Calculated properties

Zr$_4$NiSn (#124) / r²SCAN / mean density of states in a window of roughly ±0.4 eV centred on E$_F$: 1.107 states/eV per atom